Cr2MoRh9 [P-3m1] was studied in hybrid DFT (HSE06), where its density of states within about 0.4 eV of the Fermi energy equals 0.653 states/eV per atom, its DOS spin polarization near E_F equals 25.18 % and its maximum local spin moment equals 3.302 μ_B.
Within HISS, CaAu2In [I4/mmm] is found to have a density of states within about 0.4 eV of the Fermi energy of 0.302 states/eV per atom.
MgFe2O3 [C2/m] (P = 1.5 GPa) was studied in optB88-vdW (remark: not the ground state), where its density of states within about 0.4 eV of the Fermi energy equals 0.665 states/eV per atom and its maximum local spin moment equals 3.396 μ_B.
Ti4MoWAl6 [C2/m] was studied in r²SCAN+D3(BJ), where its density of states within about 0.4 eV of the Fermi energy equals 0.574 states/eV per atom and its enthalpy of mixing ΔH_mix from the Cmmm end members Ti2MoAl3 and Ti2WAl3 equals 0.460 meV/atom.
Within HSE06+D3(BJ), Zr2Pt2Se7Te [P3m1] (+1% [1-100] uniaxial strain) is found to have a density of states within about 0.4 eV of the Fermi energy of 0.157 states/eV per atom, a strain energy E_s of 0.835 meV/atom and a uniaxial tensile stress (negative in compression) of 1.228 GPa.
Ca3FeCu2O6 [C2/m] was studied in DFT-PBEsol, where its density of states within about 0.4 eV of the Fermi energy equals 0.217 states/eV per atom, its DOS spin polarization near E_F equals -42.73 % and its maximum local spin moment equals 2.520 μ_B.
Within SG4, Mo2H [I4_1/amd] is found to have a density of states within about 0.4 eV of the Fermi energy of 0.738 states/eV per atom.
Nb3Ru [C2/m] was studied in BEEF-vdW, where its density of states within about 0.4 eV of the Fermi energy equals 0.681 states/eV per atom.
Within TPSS, titanium monosulfide [Pnma] (same cell size and shape as TiSe) is found to have a density of states within about 0.4 eV of the Fermi energy of 0.632 states/eV per atom.
ordered NbSe1.5Te0.5 [P-6m2] was studied in PBEsol+SOC, where its density of states within about 0.4 eV of the Fermi energy equals 0.807 states/eV per atom.
Au3Sn6BiSb2 [C2/m] (-0.75% [001] uniaxial strain) was studied in DFT-PBEsol, where its density of states within about 0.4 eV of the Fermi energy equals 0.465 states/eV per atom.
Zr2Ag2AlGa [P-6m2] was studied in rev-vdW-DF2, where its density of states within about 0.4 eV of the Fermi energy equals 0.654 states/eV per atom.
Within r²SCAN+D3(BJ), HfZrTiTe6 [R3] is found to have a density of states within about 0.4 eV of the Fermi energy of 0.385 states/eV per atom and a maximum zone-centre phonon frequency ω_max of the modelled cell of 227.2 cm⁻¹.
Lu6TeS12 [R-3] was studied in DFT-PBEsol (remark: doubtful), where its density of states within about 0.4 eV of the Fermi energy equals 0.271 states/eV per atom.
Within DFT-PBEsol, NbSi5C6 [P3m1] is found to have a density of states within about 0.4 eV of the Fermi energy of 0.201 states/eV per atom.
Nb10SnPb [C2/m] was studied in DFT (r2SCAN), where its density of states within about 0.4 eV of the Fermi energy equals 0.781 states/eV per atom.